Simulation summary

The (11-20) surface of In3GaN3As in P3m1 (3.6 Å film) was studied in PET-OMat-S (machine-learned potential), where its γ_surf equals 0.40 J m-2.

Within SevenNet-l3i5 (machine-learned potential), the (110) facet of TaNb in Pm3̄m, no. 221 (9.3 Å film) is found to have a γ_surf of 1.85 J m-2.

Within DFT (PBEsol), the (111) surface of PdPt3 in Pm-3m (6.9 Å film) (remark: doubtful: it includes the strain energy of another functional's geometry) is found to have a γ_surf of 2.06 J m-2.

Within PET-OMAD-S (machine-learned potential), the (112̄0) facet of TiMoN₂ in P6̄m2, no. 187 (4.3 Å film) is found to have a γ_surf of 2.33 J m-2.

The (112̄0) facet of N-phase sodium niobium oxide (8.2 Å film) was studied in r2SCAN meta-GGA, where its γ_surf equals 1.11 J m-2.

Within PW91, the (001) facet of tetragonal γ-lithium aluminum oxide (7.8 Å film) (remark: doubtful: it includes the strain energy of another functional's geometry) is found to have a γ_surf of 1.62 J m-2.

Within PW91, the (11-20) surface of AlBN2 in P3m1 (5.7 Å film) (remark: doubtful: it includes the strain energy of another functional's geometry) is found to have a γ_surf of 0.93 J m-2.

Within DFT (PBE), the (010) facet of MgZnO₂ in Cm, no. 8 (6.5 Å film) (remark: doubtful: it includes the strain energy of another functional's geometry) is found to have a γ_surf of 1.24 J m-2.

Within vdW-DF2, the (11-20) surface of ZnGeN2 in R3m (4.8 Å film) (remark: doubtful: it includes the strain energy of another functional's geometry) is found to have a γ_surf of 1.28 J m-2.

The (100) facet of GaNbO₄ (gallium niobate) in I4̄m2, no. 119 (5.7 Å film) was studied in BLYP (remark: doubtful: it includes the strain energy of another functional's geometry), where its γ_surf equals 0.60 J m-2.

Within DFT (PBE), the (110) facet of NiAg in Pm3̄m, no. 221 (8.5 Å film) (remark: doubtful: it includes the strain energy of another functional's geometry) is found to have a γ_surf of 1.24 J m-2.

Within DFT (PBE), the (010) facet of Ba₂Sn in Pnma, no. 62 (8.5 Å film) is found to have a γ_surf of 0.47 J m-2.

The (010) facet of TiGe₂ (titanium digermanide) in Immm, no. 71 (8.8 Å film) was studied in PET-OMat-S (machine-learned potential), where its γ_surf equals 1.35 J m-2.

Within DFT (PBE), the (100) facet of LiCuS₂ in Pnnm, no. 58 (8.8 Å film) (remark: doubtful: it includes the strain energy of another functional's geometry) is found to have a γ_surf of 0.25 J m-2.

Within PET-OMat-S (machine-learned potential), the (101̄0) facet of alpha-tantalum hemicarbide in P3̄m1, no. 164 (5.4 Å film) is found to have a γ_surf of 3.14 J m-2.

The (100) facet of Pt₂GeSi in Pmn2₁, no. 31 (7.2 Å film) was studied in DFT-LDA, where its γ_surf equals 1.66 J m-2.

The (101̄1) facet of PtCu₄ in R3̄m, no. 166 (6.8 Å film) was studied in r2SCAN meta-GGA (remark: doubtful: it includes the strain energy of another functional's geometry), where its γ_surf equals 1.77 J m-2.

Within r2SCAN meta-GGA, the (010) surface of WMo in Cmmm (4.5 Å film) is found to have a γ_surf of 3.15 J m-2.

Within DFT-LDA, the (110) facet of chalcopyrite-type CuPN₂ (4.6 Å film) is found to have a γ_surf of 1.96 J m-2.

Within DFT (PBEsol), the (10-10) surface of 2H-CuGaO2 in P63/mmc (7.6 Å film) (remark: doubtful: it includes the strain energy of another functional's geometry) is found to have a γ_surf of 1.00 J m-2.

The (001) facet of CuSe₂ (copper diselenide) in Pa3̄, no. 205 (12.1 Å film) was studied in PET-OMat-S (machine-learned potential), where its γ_surf equals 0.15 J m-2.

The (110) surface of zinc-blende GaSb in F-43m (13.2 Å film) was studied in DFT (PBE), where its γ_surf equals 0.45 J m-2.

Within SevenNet-l3i5 (machine-learned potential), the (010) facet of CoNiGeSi in P2₁/m, no. 11 (6.5 Å film) is found to have a γ_surf of 1.45 J m-2.

Within revTPSS, the (110) surface of LaSO in Cmce (5.4 Å film) (remark: doubtful: it includes the strain energy of another functional's geometry) is found to have a γ_surf of 0.92 J m-2.

Within SevenNet-l3i5 (machine-learned potential), the (001) facet of AuCuSn₂ in Pnnm, no. 58 (4.3 Å film) is found to have a γ_surf of 0.55 J m-2.

Within MACE-MPA-0+D3(BJ) (machine-learned potential), the (100) facet of LiGaS₂ (lithium gallium sulfide) in Pmn2₁, no. 31 (17.1 Å film) is found to have a γ_surf of 0.53 J m-2.

The (100) facet of Ga₂AlPAs₂ in I4̄m2, no. 119 (5.9 Å film) was studied in PET-OMAD-S (machine-learned potential), where its γ_surf equals 0.79 J m-2.

The (001) surface of Au2AgSn in Cmcm (4.9 Å film) was studied in r2SCAN meta-GGA (remark: doubtful: it includes the strain energy of another functional's geometry), where its γ_surf equals 0.56 J m-2.

Within MACE-MPA-0 (machine-learned potential), the (110) facet of Ta₂O₅ (tantala) in Cmmm, no. 65 (11.1 Å film) is found to have a γ_surf of 0.59 J m-2.

The (100) facet of RuO₂ (ruthenium(IV) oxide) in P4₂/mnm, no. 136 (11.2 Å film) was studied in DFT (PBEsol), where its γ_surf equals 1.67 J m-2.

The (112̄0) facet of Pb₂TeS in R3̄m, no. 166 (4.4 Å film) was studied in DFT-LDA (remark: doubtful: it includes the strain energy of another functional's geometry), where its γ_surf equals 0.33 J m-2.

The (0001) facet of VAlO₃ in R3̄, no. 148 (4.5 Å film) was studied in DFT (PBEsol), where its γ_surf equals 1.66 J m-2.